Compound & Symmetry & Case & Functional & E_surf [J/m²] \\
\hline
Li₂Mo₃Se₄(001) surface & P1 & - & r2SCAN meta-GGA & 0.40 \\
NiCu11Ge4 & P21/m & (201) surface, no spin & r2SCAN meta-GGA & 1.12 \\